1. structurally amorphous Ni30Al45O25, formed by rapid cooling of the melt: LDA on PBEsol geometries (remark: its elements have begun to separate, so it may depend on the cell's size; a learned potential made the glass) density of states at the Fermi level 0.30 states/(eV atom)
2. h-BN (P63/mmc), B on N's site next to N on B's site, at the measured lattice, charge 0, C1 but nearly Cs symmetry, atom: the defect's N, with 2 B and 1 N as neighbours: r²SCAN single-atom (Einstein) wavenumber (stiffest axis, with all other atoms held) 1300 cm-1, single-atom (Einstein) wavenumber (middle axis, with all other atoms held) 872 cm-1, single-atom (Einstein) wavenumber (softest axis, with all other atoms held) 358 cm-1
3. Zn at the Σ5 (310)[001] symmetric tilt grain boundary in fcc Ir, one solute atom per 0.94 nm²: PBEsol (remark: only its sign in r2SCAN was checked against measurements) Rice-Wang change in the work of separation per solute atom (negative if embrittling) (solute left where the cleavage finds it) -0.36 eV
4. rutile (TiO2), Hg_Ti, net magnetization 1 μB (q = +1), 0 μB (q = 0): HISS (remark: one charge is never the lowest (negative U); depends on the cell's size) mass-weighted displacement ΔQ between the charge states (+1/0) 1.60 amu^½ Å, largest displacement of an atom between the charge states (+1/0) 0.14 Å
5. vacuum-separated Hf0.5Zr0.5O2 (001) slab containing 6 cation planes and constructed from the antipolar orthorhombic structure (space group Pbca), indexed on a 10.0 × 5.2 × 5.1 Å cell, Hf and Zr in alternate planes, bare, doped with 2 N for O and 1 O vacancy per 53 Å² cell, dopants in the second cation layer: r2SCAN on r2SCAN+rVV10 geometries (remark: the same calculation in r2SCAN+rVV10 missed its lab check; includes a lasting rearrangement of the host; includes a move of the O vacancy to the surface; the doped film is only metastable with the dopants in the middle; includes a lasting rearrangement of the host with the dopants in the middle; includes a rearrangement of a face with the dopants in the middle) segregation energy from the film's middle (negative if favorable) -0.299 eV per N
6. OH/H-terminated Si(100)-(2×1) (one of each per dimer, all OH on the same side of the dimer row), band of the bend of OH bonded to Si (mixed with the Si-O stretch of OH bonded to Si; motion of the slab's own bonds; one mode per cell) at the reacting site after the step O-H* + HfCl4 → O-HfCl3* + HCl, 1.2 nm² surface cell: PBEsol (remark: not checked against measurements; the product may have lower forms; rough, from few k-points) infrared intensity (per cell, summed over both in-plane directions) 73 km/mol
7. HfO2 (amorphous, surface OH: 6.7 nm⁻²), band of the bend of OH bonded to two Hf (the 3rd highest in wavenumber of 5 such; one mode per cell) at the reacting site before the step O-H* + MoO2Cl2 → O-MoO2Cl* + HCl, 1.2 nm² surface cell: r2SCAN+rVV10 (remark: not checked against measurements; one small patch, and a learned potential made the glass) infrared intensity (per cell, field normal to the surface) 2.2 km/mol
8. TiO2 in the rutile structure with Lu on 1 of the Ti sites and F on 1 of the O sites in 16 formula units, most stable of the configurations tested, unstressed, monoclinic Cm, axes as in ideal rutile with a ≤ b: PBEsol (remark: the same calculation in r2SCAN+rVV10 missed its lab check; the rutile cell can't hold a distortion that may lower it; the cell is polar, so this may be a frozen ferroelectric's response; undoped rutile TiO2 comes out much too soft) soft-mode frequency along a 30 cm-1, soft-mode frequency along b 30 cm-1, soft-mode frequency along c 22 cm-1, soft-mode share of the ionic permittivity along a 0.15, soft-mode share of the ionic permittivity along b 0.15, soft-mode share of the ionic permittivity along c 0.88
9. gas-phase dissociative ionization e⁻ + TaCl4(NMe2) → TaCl4 + NMe2⁺ (rearranged) + 2 e⁻: PBE0-D3(BJ)//ωB97X-D3(BJ) (remark: not checked against measurements) thermochemical threshold energy at 0 K 9.05 eV
10. the reaction Co(acac)2(g) → Co(s) + 3 C2H4(g) + 4 CO(g) + H2(g), acac: acetylacetonate: RPBE//rev-vdW-DF2 (remark: this method missed its lab check, putting depositions too far uphill) electronic reaction energy 5.10 eV, reaction free energy with each gas at 1 bar (200 °C) -0.83 eV, reaction free energy with each gas at 1 bar (300 °C) -1.91 eV, reaction free energy with each gas at 1 bar (400 °C) -2.98 eV
11. joint attack of H3PO4 and H3O⁺ in water cleaving the Si-O bond in Si(CH3)3-OSi(OH)3, a cluster representing a silylated oxide or low-k film, 1 M pre-complexed etchant, +3 explicit H2O, direct reaction, no adduct formed: PBE0-D3(BJ)/SMD//B3LYP-D4 (remark: this method missed its lab check) log10 of the Eyring rate per bond in s⁻¹ (25 °C, 1 mol/L of preassociated etchant) -6.2
12. amorphous In-Ga-Zn-O (In:Ga:Zn = 1:3:6), O atom (bonded to 4 Zn at 1.96 to 2.04 Å), no defects, quench #5: r²SCAN (remark: such values missed their lab check; a learned potential made the glass) quadrupole coupling C_Q of ¹⁷O -2.27 MHz, field-gradient asymmetry η 0.39